First-principles data

monoclinic BaFSbTe2 [P2_1/c] | GW (G0W0 from r2SCAN) | theoretical band gap: 1.09 eV
orthorhombic AlBiTe [Cmc2_1] | r²SCAN | cell volume per atom: 33.8 Å3/atom
W2V2STe7 [P3m1], -1% biaxial strain in the (0001) plane | rev-vdW-DF2 | theoretical band gap: 0.00 eV
monoclinic Mo3Ti2 [C2/m] | rev-vdW-DF2 | cell volume per atom: 15.7 Å3/atom
rhombohedral C5TaTi3W [R3m], lattice fixed to that of ZrWTi3C5 | PBEsol+DMFT | maximum long-time d-shell magnetic moment in the paramagnetic phase: 0.047 Bohr magnetons | largest equal-time local magnetic moment of any d shell: 1.503 Bohr magnetons | effective mass enhancement: 1.038
triclinic B4Ta3W [P-1] | GGA-PBEsol | electronic density of states near the Fermi level (within about 0.4 eV): 0.280 states/eV per atom | relative energy vs. Cm ordering: 2.025 meV/atom
C6H16B2Cl4N2 [P-1] | MGGAC | theoretical band gap: 7.13 eV
tetragonal BiPd6Ta [P4/mmm] | GGA-PBEsol | ΔH_f: -0.37 eV per atom
rock-salt FRb [Fm-3m], under uniaxial strain of +2% in the [001] direction, other dimensions fixed | r²SCAN | CBM effective mass: 0.47 mₑ
orthorhombic In2O6Te [Cmce] | GGA-PBEsol | theoretical band gap: 0.00 eV
Al7PAs6 [R3m] | rev-vdW-DF2 | direction-averaged hole mass m_h (harmonic mean): 0.267 mₑ
BiCrI6 [C2] | rVV10 | lowest optical phonon frequency at Γ (imaginary shown as negative): 27.70 cm^-1
trigonal CNNbW [P3m1] | GGA-PBEsol | electronic density of states near the Fermi level (within about 0.2 eV): 0.454 states/eV per atom
hexagonal NbTe2 [P6_3/mmc], (0001) biaxial strain, ε_∥ = +2%, ε_⊥ = 0 | rev-vdW-DF2 | electronic density of states near the Fermi level (within about 0.4 eV): 0.687 states/eV per atom | elastic strain energy: 8.336 meV/atom | direction-averaged in-plane stress σ_ip (positive for tension): 2.607 GPa
orthorhombic O9ScTa3 [Pnma] | GGA-PBEsol | CBM effective mass: 1.09 mₑ
Li2ZnBr2I2 [P1], -1% uniaxial strain along [010] | HSE | theoretical lowest direct bandgap: 4.543 eV | direction-averaged hole mass m_h (harmonic mean): 1.220 mₑ | elastic strain energy: 0.097 meV/atom | uniaxial tensile stress (negative in compression): -0.102 GPa
rhombohedral Mg2O6WY [R3] | r²SCAN | ΔH_f: -2.90 eV per atom
cubic Nb3Ru [Pm-3n] | PET-MAD-S 1.6 (machine-learned potential) | cell volume per atom: 17.0 Å3/atom
rhombohedral As7Ga5In2 [R3m] | PET-OMat-S+D3(BJ) (machine-learned potential) | cell volume per atom: 24.5 Å3/atom
tetragonal Ag2Ca3Ga [P4/mmm], +2% biaxial strain parallel to (100) | rev-vdW-DF2 | electronic density of states near the Fermi level (within about 0.2 eV): 0.615 states/eV per atom
hexagonal Co3Mn2Si [P6_3/mmc] | optB86b-vdW | magnetic moment: 1.69 μB per atom
monoclinic CrLaO4 [C2/c] | r²SCAN | magnetic moment: 0.17 μB per atom
rhombohedral CrN2W [R3m], collinear up-up-down state | GGA-PBEsol (remark: doubtful) | E − E(FM start): -152.6 meV per Cr atom
monoclinic As3AuO6 [P2/m] | SevenNet-l3i5+D3(BJ) (machine-learned potential) (remark: doubtful: it relaxed to a cell whose proportions differ from the given one's by over 8%) | cell volume per atom: 13.9 Å3/atom